Calculated properties

With HSE06, we obtain for CuAl₃P₂S₂ (P4̄m2, #115) a calculated smallest direct gap of 2.286 eV and a direction-averaged hole mass mh (harmonic mean) of 0.622 m_e.
Calculations on SrYScTe4 (P2/m) (+1.6% biaxial strain in the (001) plane) with DD-RSH-CAM yield a calculated smallest direct gap of 1.623 eV.
With HSE06, we obtain for BeBiO₃ (R3, #146) a calculated smallest direct gap of 2.341 eV.
With LDA (VWN), we obtain for Rb₂TeI₆ (Fm3̄m, #225) a calculated smallest direct gap of 1.507 eV.